Calculated properties

| formula | space group | system | theory | remark | result |
|---|---|---|---|---|---|
| Hf3SnO8 | P2 | electrons | r2SCAN + spin-orbit coupling | - | S (300 K, doping 1e+18 cm⁻³) -514 μV/K; S (300 K, doping 1e+19 cm⁻³) -318 μV/K; S (300 K, doping 1e+20 cm⁻³) -139 μV/K; S (300 K, doping 1e+21 cm⁻³) -45 μV/K |
| cubic Na3PSe4 | I-43m | - | r2SCAN meta-GGA | has imaginary modes | phonon ω_min (imaginary modes negative) -34 cm-1; high-frequency edge of the phonon DOS 442 cm-1; maximum ωLO(Γ) 429 cm-1 |
| MnNaO2 | Pmmn | - | r2SCAN+U | without LO-TO splitting | highest Γ-point phonon frequency 631 cm-1 |
| chrysoberyl-type BeCr2O4 | - | - | r2SCAN+U | - | vibrational Helmholtz free energy at 50 K 90 meV atom⁻¹; vibrational Helmholtz free energy at 100 K 90 meV atom⁻¹; vibrational Helmholtz free energy at 200 K 86 meV atom⁻¹; vibrational Helmholtz free energy at 298 K 77 meV atom⁻¹; vibrational Helmholtz free energy at 600 K 19 meV atom⁻¹; vibrational Helmholtz free energy at 1000 K -111 meV atom⁻¹ |
| thortveitite-type Cd2O7V2 | - | - | r2SCAN meta-GGA | - | ε∞ 4.27; ε_ion 7.74; refractive index (RI) 2.07; optical anisotropy Δn 0.047; electronic zero-frequency reflectivity R(0) 0.121; high-frequency polarizability α∞ 19.3 Å³ per formula unit |
| rock-salt RbI | Fm-3m | holes | r2SCAN + spin-orbit coupling | - | peak relaxation-time-normalized power factor at 300 K 9.7 ×10¹⁰ W/(m K² s); peak relaxation-time-normalized power factor at 600 K 25 ×10¹⁰ W/(m K² s); peak relaxation-time-normalized power factor at 900 K 32 ×10¹⁰ W/(m K² s) |
| Cu2NiO3 | Pmmn | at 300 K | r2SCAN+U | - | κph ∥ a 24 W/(m K); lattice thermal conductivity along the b axis 20 W/(m K); c-axis lattice thermal conductivity 15 W/(m K) |
| Ba2Sn | Pnma | 300 K | r2SCAN meta-GGA | - | median phonon MFP for thermal transport 11 nm; κ-weighted median phonon speed 1.3 km/s; median relaxation time τ of the heat carriers 8.8 ps |
| GeSTh | I4/mmm | - | r2SCAN + spin-orbit coupling | The undoped crystal's own electrons and holes change the coefficient by 10 μV/K or more up to 10²¹ per cm³ at 300 K, up to 10²¹ at 600 K and up to 10²¹ at 900 K, and the second set's often at heavier doping and lower temperature too. Those values hang on the overlap, and on giving electrons and holes the same relaxation time. r2SCAN can close a real gap. HSE06 gives these bands no gap | thermopower of the undoped material at 300 K assuming DOS-proportional scattering 37 μV/K; thermopower of the undoped material at 600 K assuming DOS-proportional scattering 52 μV/K; thermopower of the undoped material at 900 K assuming DOS-proportional scattering 55 μV/K |
| NdS6Y3 | P21/m | - | r2SCAN meta-GGA | - | rms displacement of S along the a axis at 298 K 0.087 angstrom; rms vibrational amplitude of S in the b direction at 298 K 0.088 angstrom; r.m.s. amplitude of thermal vibration of S along the c-axis at T = 298 K 0.086 angstrom |
| Cu2GeSe4Sr | Ama2 | conduction electrons | HSE06 + spin-orbit coupling | - | peak relaxation-time-normalized power factor at 300 K 6.9 ×10¹⁰ W/(m K² s); peak relaxation-time-normalized power factor at 600 K 19 ×10¹⁰ W/(m K² s); peak relaxation-time-normalized power factor at 900 K 29 ×10¹⁰ W/(m K² s) |
| double perovskite Ba2MgO6W | Fm-3m | conduction electrons | HSE06 + spin-orbit coupling | - | S (600 K, doping 1e+18 cm⁻³) -728 μV/K; S (600 K, doping 1e+19 cm⁻³) -530 μV/K; S (600 K, doping 1e+20 cm⁻³) -333 μV/K; S (600 K, doping 1e+21 cm⁻³) -152 μV/K |